Computed values

Q: What does GGA-PBE give for BaTiO2S in Pm?
A: The a is 4.913 Å, the b is 3.793 Å, the c-axis lattice parameter is 4.994 Å, the density is 4.447 g/cm3, the average nearest-neighbor distance ⟨dNN⟩ is 2.119 Å and the cell angle beta (conventional cell) is 90.22 degrees.

Q: What does r²SCAN give for Ge₂SeTe in Cm, no. 8?
A: The a is 13.68 Å, the b is 4.060 Å, the c-axis lattice parameter is 11.95 Å, the density is 5.604 g/cm3, the average nearest-neighbor distance ⟨dNN⟩ is 2.661 Å and the cell angle beta (conventional cell) is 109.6 degrees.

Task: estimate the GGA-PBE result for Ho₅Co₂Bi in I4/mcm, no. 140.
Answer: a 7.539 Å and c-axis lattice parameter 13.88 Å

Task: estimate the GGA-PBE result for ZnPdO₂ in Pmna, no. 53 ((010) in-plane biaxial strain of +2%).
Answer: a 5.482 Å, b 4.156 Å, c-axis lattice parameter 4.449 Å, density 6.679 g/cm3, average nearest-neighbor distance ⟨dNN⟩ 2.045 Å and shortest Zn nearest-neighbour distance 2.054 Å

Task: estimate the GGA-PBE result for HfZrSi₂O₈ in I4̄m2, no. 119.
Answer: a 6.666 Å, c-axis lattice parameter 6.030 Å, density 5.625 g/cm3, average nearest-neighbor distance ⟨dNN⟩ 1.730 Å, shortest O nearest-neighbour distance 1.647 Å and longest O–neighbour distance in the first coordination sphere 1.648 Å

Task: estimate the GGA-PBEsol result for NbW₂Mo₂ in Fmm2, no. 42 ((001) in-plane biaxial strain of -0.75%).
Answer: a 3.139 Å, b 4.443 Å, c-axis lattice parameter 22.57 Å, density 13.77 g/cm3, average nearest-neighbor distance ⟨dNN⟩ 2.716 Å and shortest W nearest-neighbour distance 2.713 Å

Q: What does GGA-PBE give for NbWSi₄ in C2/m, no. 12 (+1.5% [010] uniaxial strain)?
A: The a is 8.649 Å, the b is 3.303 Å, the c-axis lattice parameter is 6.479 Å, the density is 7.524 g/cm3, the average nearest-neighbor distance ⟨dNN⟩ is 2.660 Å and the shortest W nearest-neighbour distance is 2.655 Å.

Task: estimate the GGA-PBEsol result for InAlPAs in Pmm2, no. 25 ((001) in-plane biaxial strain of +1.5%).
Answer: a 4.129 Å, b 4.155 Å, c-axis lattice parameter 5.673 Å, density 4.226 g/cm3, average nearest-neighbor distance ⟨dNN⟩ 2.463 Å and shortest As nearest-neighbour distance 2.472 Å

Task: estimate the PBE+D3(BJ) result for SnPt₃Se₈ in C2/m, no. 12 ((100) in-plane biaxial strain of +2%).
Answer: a 20.70 Å, b 3.876 Å, c-axis lattice parameter 6.707 Å, density 8.703 g/cm3, average nearest-neighbor distance ⟨dNN⟩ 2.563 Å and shortest Se nearest-neighbour distance 2.539 Å

Task: estimate the GGA-PBEsol result for Ag₄CuNiSn₂ in P4̄m2, no. 115.
Answer: a 4.146 Å, c-axis lattice parameter 7.639 Å, density 10.01 g/cm3 and average nearest-neighbor distance ⟨dNN⟩ 2.739 Å

Task: estimate the PBE+U result for Rb₄Mg₃MnF₁₂ in R3̄m, no. 166.
Answer: a 6.053 Å and c-axis lattice parameter 29.68 Å

Q: What does GGA-PBE give for PbTi2SnO6 in R32?
A: The a is 5.601 Å, the c-axis lattice parameter is 13.66 Å, the density is 6.947 g/cm3 and the average nearest-neighbor distance ⟨dNN⟩ is 2.109 Å.